Relaxed structures from a DFT study of O2 adsorbed on Ge(100)-(2×1), with one SH and one H on each dimer, and every SH on the same side of the row

They can include metastable forms and reference structures, such as a clean host or a free molecule. Learned potentials proposed many of the starting structures, and made any amorphous part.

A slab (Ge56H24O2S4), relaxed in r2SCAN+rVV10 with the first 32 atoms held:
86
Lattice="11.3135 0 0 0 11.3135 0 0 0 29" pbc="T T F"
H 3.677 0.849 5.008
H 9.332 0.846 5.002
H 4.809 1.98 5.006
H 10.468 1.982 5.001
H 0.847 3.673 5.001
H 6.505 3.678 5.008
H 1.982 4.81 5.002
H 7.637 4.81 5.006
H 3.675 6.502 5
H 9.333 6.506 5.008
H 4.812 7.638 5.001
H 10.465 7.64 5.005
H 0.85 9.334 5.009
H 6.503 9.33 5.001
H 1.98 10.467 5.006
H 7.641 10.466 5
Ge 2.828 0 5.938
Ge 8.485 0 5.938
Ge 0 2.828 5.938
Ge 5.657 2.828 5.938
Ge 2.828 5.657 5.938
Ge 8.485 5.657 5.938
Ge 0 8.485 5.938
Ge 5.657 8.485 5.938
Ge 1.414 1.414 7.353
Ge 7.071 1.414 7.353
Ge 4.243 4.243 7.353
Ge 9.899 4.243 7.353
Ge 1.414 7.071 7.353
Ge 7.071 7.071 7.353
Ge 4.243 9.899 7.353
Ge 9.899 9.899 7.353
Ge 5.682 11.293 8.746
Ge 11.292 0.026 8.759
Ge 2.816 2.844 8.753
Ge 8.513 2.804 8.755
Ge 0.021 5.648 8.783
Ge 5.638 5.677 8.77
Ge 2.858 8.443 8.767
Ge 8.479 8.478 8.756
Ge 4.279 1.435 10.089
Ge 7.088 4.241 10.095
Ge 1.417 9.913 10.102
Ge 1.416 4.225 10.239
Ge 9.863 7.068 10.185
Ge 7.075 9.871 10.194
Ge 9.903 1.416 10.252
Ge 4.242 7.067 10.278
Ge 2.883 11.31 11.443
Ge 5.662 2.868 11.48
Ge 0.046 8.49 11.5
Ge 8.455 5.608 11.558
Ge 8.466 11.279 11.63
Ge 0.019 2.823 11.721
Ge 2.817 5.621 11.706
Ge 5.716 8.468 11.699
Ge 1.546 1.335 12.973
Ge 6.953 1.421 12.963
Ge 1.323 7.107 13.048
Ge 4.237 9.96 12.973
Ge 4.373 4.235 13.05
Ge 9.869 4.29 13.082
Ge 7.045 6.909 13.075
Ge 9.76 10.055 13.384
Ge 2.451 8.902 14.234
Ge 5.132 0.499 14.292
O 9.864 1.266 14.272
Ge 3.397 2.314 14.268
Ge 8.57 2.615 14.317
Ge 10.75 6.207 14.346
Ge 8.908 7.942 14.348
Ge 0.777 10.696 14.285
Ge 6.238 5.04 14.523
O 9.177 0.02 14.66
H 4.517 7.075 15.542
H 5.549 0.113 15.715
H 2.817 8.562 15.687
H 8.307 2.804 15.813
H 11.159 5.848 15.78
S 5.118 6.098 16.244
H 10.971 0.699 16.322
S 2.712 2.904 16.311
H 3.398 4.073 16.29
S 8.249 8.477 16.413
H 7.289 7.522 16.47
S 0.542 11.007 16.466

A slab (Ge56H24O2S4, net moment 2 μB), relaxed in r2SCAN+rVV10 with the first 32 atoms held:
86
Lattice="11.3135 0 0 0 11.3135 0 0 0 29" pbc="T T F"
H 3.677 0.849 5.008
H 9.332 0.846 5.002
H 4.809 1.98 5.006
H 10.468 1.982 5.001
H 0.847 3.673 5.001
H 6.505 3.678 5.008
H 1.982 4.81 5.002
H 7.637 4.81 5.006
H 3.675 6.502 5
H 9.333 6.506 5.008
H 4.812 7.638 5.001
H 10.465 7.64 5.005
H 0.85 9.334 5.009
H 6.503 9.33 5.001
H 1.98 10.467 5.006
H 7.641 10.466 5
Ge 2.828 0 5.938
Ge 8.485 0 5.938
Ge 0 2.828 5.938
Ge 5.657 2.828 5.938
Ge 2.828 5.657 5.938
Ge 8.485 5.657 5.938
Ge 0 8.485 5.938
Ge 5.657 8.485 5.938
Ge 1.414 1.414 7.353
Ge 7.071 1.414 7.353
Ge 4.243 4.243 7.353
Ge 9.899 4.243 7.353
Ge 1.414 7.071 7.353
Ge 7.071 7.071 7.353
Ge 4.243 9.899 7.353
Ge 9.899 9.899 7.353
Ge 11.292 0.021 8.763
Ge 8.508 2.806 8.756
Ge 2.806 2.851 8.761
Ge 0.022 5.635 8.757
Ge 5.634 5.679 8.761
Ge 2.848 8.466 8.757
Ge 8.464 8.507 8.761
Ge 5.677 11.293 8.757
Ge 4.243 1.414 10.086
Ge 7.073 4.24 10.084
Ge 9.904 7.071 10.086
Ge 1.416 9.899 10.091
Ge 9.898 1.417 10.254
Ge 1.412 4.244 10.254
Ge 4.236 7.073 10.251
Ge 7.068 9.901 10.25
Ge 8.495 5.648 11.446
Ge 5.666 2.82 11.45
Ge 0.012 8.474 11.456
Ge 2.836 11.309 11.455
Ge 8.477 0.006 11.708
Ge 11.309 2.834 11.715
Ge 2.819 5.665 11.713
Ge 5.645 8.494 11.706
Ge 1.493 1.339 12.995
Ge 6.987 1.485 13.021
Ge 4.314 4.162 12.984
Ge 9.826 4.327 13.019
Ge 7.146 6.998 12.976
Ge 1.335 7.148 13.035
Ge 9.976 9.824 12.98
Ge 4.167 9.984 13.022
Ge 6.208 5.108 14.228
Ge 9.006 7.965 14.24
Ge 5.128 0.528 14.292
Ge 3.353 2.308 14.261
Ge 7.974 3.338 14.272
Ge 10.781 6.185 14.294
Ge 2.302 9.021 14.28
Ge 0.52 10.792 14.254
H 5.494 0.165 15.737
H 8.313 3.003 15.731
H 11.121 5.82 15.745
H 2.673 8.678 15.731
H 4.904 6.563 16.142
S 11.265 0.209 16.292
S 2.656 2.939 16.291
S 8.389 8.731 16.258
S 5.777 5.571 16.402
H 3.707 3.764 16.489
H 7.78 7.584 16.628
H 10.632 10.385 16.644
O 2.251 6.356 17.197
O 2.49 5.875 18.276
